Computed values

acid ionization [NiCl2(H2O)4](aq) ⇌ H⁺(aq) + [NiCl2(OH)(H2O)3]⁻(aq)
functional: ωB97M-V/SMD//B3LYP-D4 with 12 explicit outer waters
remark: this method missed its lab check; the method's mean absolute error on like measurements is 1.6 log units
dissociation constant (pKa, 25 °C): 10.2
standard molar Gibbs energy of reaction at 25 °C: 58.2 kJ/mol

gas-phase dissociative electron attachment e⁻ + n-C3F7OCF=CF2 → CF2CFOCF2CF2⁻ + CF3, parent molecule: perfluoro(propyl vinyl ether)
functional: ωB97M-V//ωB97X-D3(BJ)
remark: not checked against measurements
thermochemical reaction threshold ΔE(0 K): 1.90 eV

isolated system of one neutral zirconium atom and one neutral mercury atom, lowest electronic state found, relative to the separate atoms
functional: scalar-relativistic ωB97M-V
remark: not checked against measurements
pair potential V(r) at r = 0.35 Å: 10758.9 eV
pair potential V(r) at r = 0.4 Å: 7409.3 eV
pair potential V(r) at r = 0.45 Å: 5185.0 eV
pair potential V(r) at r = 0.5 Å: 3690.0 eV
pair potential V(r) at r = 0.6 Å: 2014.7 eV
pair potential V(r) at r = 0.7 Å: 1179.3 eV

amorphous oxide of In and Zn in the atomic ratio 2:1, In atom (bonded to 5 O at 2.08 to 2.21 Å), defect-free, quenched sample 2
functional: LAK on r2SCAN geometries
remark: such values missed their lab check, which had only other elements; a learned potential made the glass
QCC C_Q for In-115: 211 MHz

reaction Ru(tmm)(CO)* → Ru(CO)* + tmm* on Ru/Si-terminated CsCl-type RuSi(110), tmm: trimethylenemethane
functional: harmonic transition-state theory on optB88-vdW//rev-vdW-DF2
remark: the same calculation in rev-vdW-DF2 missed its lab check on barriers; the barrier may be too low, as DFT didn't follow the whole path; DFT didn't follow the whole path
log10 of the forward rate coefficient in s⁻¹ at 200 °C: -5.7
log10 of the forward rate coefficient in s⁻¹ at 300 °C: -2.4
log10 of the forward rate coefficient in s⁻¹ at 400 °C: -0.1
log10(k_rev/s⁻¹) at 300 °C, per site at unit coverages: 4.1

monoclinic ordered Sc0.125Al0.875N (Cm), Mo(Al), an ordered alloy, on the 2a site with 4 N neighbours at a mean 1.91 Å
functional: r2SCAN with HSE06 band edges
remark: less sure for a partly filled d or f shell; an unsure finite-size correction; the host's gap may be too narrow
(2+/3+) defect level above the top of the valence band: 1.31 eV
(2+/3+) defect level below the bottom of the conduction band: 4.04 eV

the second transition state in the aqueous cleavage of the Si-O bond of Si(OH)3-OHf(OH)3 (a cluster model of a silicate of Hf) by acid hydrolysis with H3O⁺, 3 further explicit waters, etchant at 1 mol/L, associative path; at this point: H transfer
functional: B3LYP-D4/C-PCM
d(Si–O) for the bond to the leaving group: 1.727 angstrom
magnitude of the imaginary vibrational frequency: 580 cm^-1

tetragonal (P42/nmc) ZrO2 with Ge on 6.25% of the cation sites, the dopants occupying adjacent cation planes in turn, normal to the c axis of the polar phase, stress-free, Zr30Ge2O64 cell
functional: DFT-LDA
remark: not checked against measurements
smallest pseudocubic lattice constant: 5.015 angstrom
second-longest pseudocubic lattice parameter: 5.041 angstrom
maximum pseudocubic lattice parameter: 5.090 angstrom

NaCl-type Al0.67Sc0.33N with 2.08% Ca and 2.08% Hf substitution on the cation sublattice, stress-free, one quasi-random Al30Sc16HfCaN48 cell
functional: r2SCAN+rVV10
remark: not checked against measurements
unit-cell dimension a: 4.244 angstrom

wurtzite GaN (P63mc), Pt on Ga's site, in its lowest form at each charge
functional: r²SCAN
remark: not checked against measurements
trace of the relaxation volume tensor for q = +1, E_F at the VBM: 5.8 Å³
charge-state +1 relaxation volume, Fermi level pinned to the conduction band edge: 11.6 Å³
rate of change of the formation energy with equibiaxial tensile strain in (001), charge +1, Fermi level at the top of the valence band: -188 meV/%
minimum ∂E_form/∂ε over orientations, uniaxial tension along [100] with lateral relaxation, charge state +1, Fermi level at E_v: -86 meV/%
upper limit over orientations of the formation energy vs. tensile strain slope, uniaxial stress along [100], charge +1, Fermi energy at the valence band edge: -52 meV/%

β-Si3N4(0001) with 6.0 F and 6.0 NH per nm², O atom (in C4H12HfO4; bonded to C and Hf; accepting an H bond from N) of reacted Hf(OMe)4 (turned into C4H12FHfO4 (with F from the slab, on Si)), coverage 0.67 per nm²
functional: HSE06 ΔSCF on r2SCAN+rVV10 geometries
remark: its lab check passed, but had no case like this; other products may be lower
BE(O 1s) relative to E_vac of the surface prior to adsorption (single-line experimental calibration): 536.51 eV

bare, unpassivated (-111) surface of the monoclinic polymorph of HfO2, O atom (bonded to 2 H, and to Hf of the surface; donating an H bond to O) of intact adsorbed H2O, coverage 0.76 per nm²
functional: r2SCAN on r2SCAN+rVV10 geometries
remark: at best metastable, as a reacted form is lower
ground-state Bader charge of O: -1.30 e
Bader atomic charge q(O) in the core-hole final state, hole charge counted: -0.98 e
number of electrons gained by the adsorbate on core-hole formation from Bader analysis, which overestimates the charge transfer: 0.25